Computed values

SOGGA predicts that Ga_Pt (site 2 of 3) in ZnPt4Ca2Si3 in P-4m2 (1 out of 16) has a density of states N(E) averaged over approximately EF ± 0.4 eV of 0.462 states/eV per atom.

TM gives InAgPt6 in P4/mmm a density of states N(E) averaged over approximately EF ± 0.4 eV of 0.816 states/eV per atom.

PBEsol predicts that V_In^0 in InNbMg2 in P4/mmm (supercell size: 32 atoms) has a density of states N(E) averaged over approximately EF ± 0.4 eV of 0.478 states/eV per atom.

TASK gives IrInO4 in P21/c a density of states N(E) averaged over approximately EF ± 0.4 eV of 0.490 states/eV per atom.

PBEsol predicts that N_i^0 in Nb5B2As in Fmmm (supercell size: 32 atoms) has a density of states N(E) averaged over approximately EF ± 0.4 eV of 0.340 states/eV per atom.

v2-sregTM predicts that Ga2PdIr2FeTi2 in P-4m2 has a density of states N(E) averaged over approximately EF ± 0.4 eV of 0.419 states/eV per atom.

PBEsol+U predicts that AlB2-type uranium diboride has a density of states N(E) averaged over approximately EF ± 0.4 eV of 0.800 states/eV per atom.

rVV10 gives Ge_S (site 3 of 3) in PdTa2S6 in C2/m (1 out of 18) a density of states N(E) averaged over approximately EF ± 0.4 eV of 0.247 states/eV per atom.